DFT results

Task: estimate the DFT (PBEsol) result for Sc3AsTe2 (space group C2/c).
Answer: average DOS within approximately ±0.4 eV of the Fermi level 0.537 states/eV per atom, Hill shear modulus 42.07 GPa, Young's modulus (Voigt–Reuss–Hill average) 106.3 GPa, Poisson's ratio from the Hill-averaged bulk and shear moduli 0.263, longitudinal wave velocity of the polycrystalline aggregate 4.824 km s⁻¹ and transverse elastic wave velocity in the polycrystal 2.734 km s⁻¹

Task: estimate the optB88-vdW result for Ge substituting for Al (site 2 of 7) in WAl4 (space group Cm) (1 in 24) (remark: doubtful: it includes the strain energy of another functional's geometry).
Answer: energy of substitution 0.65 eV

Task: estimate the DFT (r2SCAN) result for a Va_Hf (q = 0) center (next to 4 S and 2 Se) in a sheet of Hf5S8Se2 (30-atom supercell) (remark: doubtful: the moment doesn't fit the electron count, so bands are partly filled on this k-mesh).
Answer: net spin magnetisation per cell 0.669 Bohr magnetons and highest spin magnetic moment among all atomic sites 0.397 Bohr magnetons

Task: estimate the HISS result for Pd20Te7 (space group R-3).
Answer: average DOS within approximately ±0.4 eV of the Fermi level 0.297 states/eV per atom

Task: estimate the DFT (r2SCAN) result for Al5GaAsP5 (space group R3).
Answer: calculated bandgap energy 2.12 eV

Q: What does r²SCAN+D3(BJ)-ATM give for a sheet of NaH3O2 (space group Pbca) (2 layers)?
A: The CBM effective mass is 0.64 m0.

Q: What does MACE-MPA-0 (machine-learned potential) give for CuZnOS (space group P3m1) (remark: without LO-TO splitting)?
A: The ω_max(Γ) is 371 1/cm.

Q: What does DFT (PBEsol) give for the (110) facet of Co2GaGe (space group Fm-3m) (8.1 Å thick film)?
A: The ⟨dNN⟩ is 2.404 angstrom, the slab thickness d between the centres of the outermost atoms is 6.531 angstrom and the separation of the closest pair of atoms is 2.351 angstrom.

Q: What does DFT (r2SCAN) give for Sr2SiGeH12 (space group R-3m)?
A: The formation enthalpy is -0.18 eV/atom.

Q: What does CHGNet 0.3.0 (machine-learned potential) give for the (111) facet of Mn3Pt (space group Pm-3m) (6.2 Å thick film)?
A: The surface formation energy is 1.27 J/m2.

Task: estimate the DFT (PBEsol) result for YScCS (space group R3m).
Answer: average DOS within approximately ±0.4 eV of the Fermi level 0.134 states/eV per atom

Q: What does hybrid DFT (HSE06) give for InAl3As3Sb (space group Pm)?
A: The calculated largest energy gap near the Fermi level is 1.410 eV and the calculated highest occupied to lowest unoccupied eigenvalue gap is 1.410 eV.